Computed values

Within DFT (r2SCAN), tetragonal TiHg2Cd [P4/mmm, No. 123] is found to have a mean imaginary part of the interband dielectric function from 800 to 2500 nm of 22.